Computed values

vdW-DF2 run on clean TiC(100) with adsorbed SiH2Cl2, coverage 0.82 per nm², intact (remark: at best metastable, as a reacted form is lower in r2SCAN+rVV10) finished: closest bonding distance of adsorbate Cl to surface Ti = 2.54 angstrom